Computed values

Task: estimate the r2SCAN with HSE06 band edges result for interstitial hydrogen in Ba3ZnNb2O9 (space group P-3m1).
Answer: N_unpaired (q = +1) 0.00, N_unpaired (q = 0) 1 and N_unpaired (q = -1) 0.00

Q: What does r2SCAN+rVV10 give for the K6HgSe4 (10-11) surface (space group P6_3mc) (top layer a half-occupied layer of K, then KSe2 and, on the other side, top layer a half-occupied layer of K, then Se)?
A: The average surface formation energy is 0.43 J/m² and the azimuthally averaged mean surface stress (tensile > 0) is 0.1 N/m.

Task: estimate the DFT-HSE06 result for As on Al's site in CuAu-ordered GaAlAs2 (space group P-4m2).
Answer: zero-phonon line for hole capture in charge state 0 1.05 eV, Franck–Condon shift for hole capture at charge 0 0.15 eV, ⟨ħω⟩ (h⁺ capture, initial q = 0) 28 meV, Huang–Rhys factor S (lower bound, hole capture, q = 0) 5.2, classical barrier height Eb for nonradiative h⁺ capture at q = 0 1.41 eV and peak photon energy emitted if hole capture by the 0 charge state is radiative 0.91 eV

Q: What does r2SCAN with HSE06 band edges give for a lithium atom occupying a zinc lattice site in Ag2ZnSiS4 (space group Pc) (Δμ at the growth limit of lowest defect ΔHf)?
A: The formation energy E_f of the defect with charge +1 for a Fermi level at the top of the valence band is 0.97 eV, the formation energy E_f of the defect with charge 0 for a Fermi level at the top of the valence band is 0.96 eV and the formation energy E_f of the defect with charge -1 for a Fermi level at the top of the valence band is 1.13 eV.

Task: estimate the r2SCAN with HSE06 band edges result for the copper vacancy in Cu2CdSiSe4 (space group Pmn2_1) (Δμ at the growth limit of lowest defect ΔHf).
Answer: formation energy E_f of the defect with charge 0 for a Fermi level at the top of the valence band 0.72 eV and formation energy E_f of the defect with charge -1 for a Fermi level at the top of the valence band 0.79 eV

Q: What does DFT-HSE06 give for the (112) surface of Ba3V2O7 (space group I4/mmm) (ending in BaO over 2 O, from the bulk band edges)?
A: The VBM depth below vacuum is 4.69 eV.

Task: estimate the DFT-r2SCAN result for a hafnium atom occupying a lanthanum lattice site paired with a germanium atom occupying a lanthanum lattice site in hexagonal La2O3 (space group P-3m1) (remark: the host may rearrange around Ge_La–Hf_La(0); the host may rearrange around Ge_La–Hf_La(-2)).
Answer: transition level ε(2-/0) measured from the VBM 3.66 eV

Q: What does DFT-r2SCAN give for a neutral Zr vacancy in Zr4Al3 (space group P6/mmm) (site 2e at 0 0 0.24, Zr-rich)?
A: The formation energy before relaxation is 3.18 eV.